DFT results

When a (001) film of Mo2Pd3 (about 10 Å thick ({100} on the underlying cubic axes), with Ag for the outermost Pd) is calculated with GGA-PBEsol, the work function is 4.3 eV. When the (10-10) facet of Bi2In2Ca (space group P63/mmc) (8.0-Å-thick slab) is calculated with r²SCAN+D3(BJ) (remark: doubtful), the work function is 3.9 eV. When the (100) facet of Ag3Au3Mg2 (space group Immm) (9.6-Å-thick slab) is calculated with r²SCAN (remark: doubtful), the work function is 4.3 eV. When the (110) facet of AgPd2Ca3 (space group P4/mmm) (7.5-Å-thick slab) is calculated with r²SCAN, the work function is 3.1 eV. When the (101) facet of Pt4Ta (space group I4/m) (13.3-Å-thick slab) is calculated with r²SCAN, the work function is 5.1 eV. We ran r²SCAN on a (110) film of ThSe (about 10 Å thick) and found that its work function is 2.3 eV. We ran mBEEF on the (001) facet of NiCaSi2 (space group Cmcm) (7.8-Å-thick slab) and found that its work function is 4.2 eV. We ran HSE on the (11-20) facet of Ga3Co4Mg (space group R-3m) (6.1-Å-thick slab) (remark: doubtful) and found that its work function is 4.1 eV. We ran OFR2 on the (110) facet of AuPd2Hf2 (space group Cmcm) (9.3-Å-thick slab) and found that its work function is 3.8 eV. We ran GGA-PBEsol on the (110) facet of Sn2InSe4 (space group I-42d) (7.0-Å-thick slab) and found that its work function is 5.0 eV. We ran HSE on the (100) facet of MnKTe2 (space group I-4m2) (4.3-Å-thick slab) and found that its work function is 4.8 eV. We ran HISS on the (100) facet of Pd7LaAs2 (space group I4/mmm) (8.3-Å-thick slab) and found that its work function is 4.1 eV. When the (111) facet of Pt6Cr2B (space group Fm-3m) (4.6-Å-thick slab) is calculated with r²SCAN, the work function is 5.4 eV. We ran vdW-DF2 on a 2D form of AgNb2F12 (space group P-1) (1 ML) and found that its work function is 8.8 eV. We ran r²SCAN on the (010) facet of Cu4NiCo (space group Cm) (6.1-Å-thick slab) and found that its work function is 4.5 eV. We ran GGA-PBEsol on the (110) facet of CuYSi3 (space group P2/m) (8.4-Å-thick slab) and found that its work function is 4.0 eV. We ran HSE on the (010) facet of RuTi3Zr2N6 (space group C2/m) (9.2-Å-thick slab) and found that its work function is 2.7 eV. We ran HSE03 on a (010)-oriented film of CuPdCa3 (around 8 Å in thickness, indices relative to the ordered structure's axes, outermost Ca exchanged for Ba) (remark: doubtful: this k-mesh is coarse for a metal) and found that its work function is 2.5 eV. We ran r²SCAN on the (010) facet of RhNb (space group P21/m) (6.8-Å-thick slab) and found that its work function is 4.6 eV. When a (10-10)-oriented film of InZnNi4Hf2 (roughly 7 Å in thickness, outermost Ni sites occupied by Pd) is calculated with GGA-PBEsol, the work function is 4.1 eV. When the (110) facet of Pd3PtP (space group C2/m) (10.6-Å-thick slab) is calculated with GGA-PBEsol, the work function is 4.8 eV. We ran r²SCAN on the (010) facet of WTiB2 (space group Pmc21) (4.5-Å-thick slab) and found that its work function is 4.4 eV. When the (101) facet of Ir3Ge (space group I4/mcm) (6.6-Å-thick slab) is calculated with r²SCAN, the work function is 4.9 eV. When the (0001) facet of Ga8Pd6Mg (space group R-3) (10.3-Å-thick slab) is calculated with MS-PBEl, the work function is 4.4 eV. We ran GGA-PBEsol on the (100) surface of Ta8Pd (space group I4/mmm) (4.8 Å film) and found that its work function is 3.9 eV. When the (001) facet of NiPdCo3 (space group Cmcm) (8.1-Å-thick slab) is calculated with r²SCAN+rVV10, the work function is 4.9 eV. When the (11-20) facet of Al2CuNi (space group R3m) (5.5-Å-thick slab) is calculated with DFT-LDA, the work function is 4.4 eV. When the (10-10) facet of GaV2C (space group P63/mmc) (10.0-Å-thick slab) is calculated with HISS, the work function is 3.8 eV. We ran GGA-PBEsol on a (100)-oriented film of Co3FeSc4 (film thickness ~9 Å, {110}-oriented with respect to the parent cubic axes, Ir in place of the outermost Co) and found that its work function is 4.2 eV. We ran DFT-LDA on the (100) surface of ZrCuSi2 (space group P4/nmm) (5.5 Å film) and found that its work function is 4.5 eV. We ran mBEEF on the (101) facet of AgAu4Ni (space group P4/mmm) (11.1-Å-thick slab) and found that its work function is 5.1 eV. When the (100) surface of MoIr4Cu3Al4 (space group C2) (4.1 Å film) is calculated with GGA-PBEsol, the work function is 4.8 eV.